Simulation summary

Within PBEsol, Rb₄H₄TeS₃ (space group P1) (on the lattice of K4H4TeS3) is found to have a theoretical lowest direct band-gap energy E_dir of 1.145 eV.
Within LDA, K₃Nb₂BiO₉ (potassium niobium bismuth oxide) (space group P3̄m1) is found to have a theoretical lowest direct band-gap energy E_dir of 1.727 eV.
Within HSE06, Zr₂N₂Se (space group P6₃/mmc) (+1% biaxial strain in the (0001) plane, other dimensions held) is found to have a theoretical lowest direct band-gap energy E_dir of 2.417 eV, an energy difference ΔE with respect to the unstrained lattice of 3.738 meV atom⁻¹ and a mean in-plane stress σ_∥ (positive = tensile) of 3.859 GPa.
Within HISS+SOC, CdZn₃Se₃Te (space group Pmm2) is found to have a theoretical lowest direct band-gap energy E_dir of 1.936 eV, a hole eff. mass (directional harmonic avg.) of 0.279 m0, a G_H of 26.01 GPa, a Hill Young's modulus E_H of 68.13 GPa, an isotropic Poisson ratio (VRH) of 0.310 and a speed of sound (longitudinal, polycrystalline) of 4.149 km s⁻¹.